Calculated properties

AgTaWMo in Pm | r2SCAN | average nearest-neighbor distance at the 14-coordinate Ag site: 2.991 Å